Calculated properties

compound; symmetry; system; method; E_vac − E_VBM [eV]
(010)-oriented Al4PAsSb2 surface; Cm; 6.2 Å film; HSEsol; 5.7
(100)-oriented Sn2Pb3Se2Te3 surface; C2/m; 12.7 Å film; HSE12; 4.6